{"compound": "CsRhSe2", "space_group": "P-3m1", "method": "SevenNet-0 (machine-learned potential)", "bulk elastic modulus [GPa]": 50}
{"compound": "W3MoC4", "space_group": "P-6m2", "method": "PET-OMAD-S (machine-learned potential)", "bulk elastic modulus [GPa]": 356}
{"compound": "Ti2Nb2C3", "space_group": "C2/m", "method": "PET-OMat-S (machine-learned potential)", "bulk elastic modulus [GPa]": 212}
{"compound": "La2IrRhAu", "space_group": "Pm", "method": "PBEsol", "bulk elastic modulus [GPa]": 94}
{"compound": "BaSrZrTiO6", "space_group": "F-43m", "method": "rigid-ion Morse (force field)", "bulk elastic modulus [GPa]": 171}
{"compound": "YGeS", "space_group": "I4/mmm", "method": "PBEsol", "bulk elastic modulus [GPa]": 87}
{"compound": "TaMo6", "space_group": "I4/mmm", "method": "SevenNet-0 (machine-learned potential)", "bulk elastic modulus [GPa]": 200}
{"compound": "Y3ScIn4", "space_group": "P4/mmm", "method": "MACE-MPA-0 (machine-learned potential)", "bulk elastic modulus [GPa]": 61}
{"compound": "Ta3Nb2V2N7", "space_group": "P3m1", "method": "PET-OMat-S (machine-learned potential)", "bulk elastic modulus [GPa]": 320}
{"compound": "GaAlSb2", "space_group": "Pmn2_1", "method": "PET-OMat-S (machine-learned potential)", "bulk elastic modulus [GPa]": 46}
{"compound": "Ba3SrAu4Sn2", "space_group": "C2", "method": "PET-MAD-S 1.6 (machine-learned potential)", "bulk elastic modulus [GPa]": 44}
{"compound": "LiMgCu12Al2", "space_group": "Imm2", "method": "PET-OMAD-S (machine-learned potential)", "bulk elastic modulus [GPa]": 122}
{"compound": "Fe10CoPd", "space_group": "C2/m", "method": "r2SCAN", "bulk elastic modulus [GPa]": 173}
{"compound": "NbW3Pt2Al6", "space_group": "R3m", "method": "PBEsol", "bulk elastic modulus [GPa]": 202}
{"compound": "Ca2AlSi", "space_group": "Amm2", "method": "LDA", "bulk elastic modulus [GPa]": 48}
{"compound": "CsGaBiH", "space_group": "P3m1", "method": "PBEsol", "bulk elastic modulus [GPa]": 23}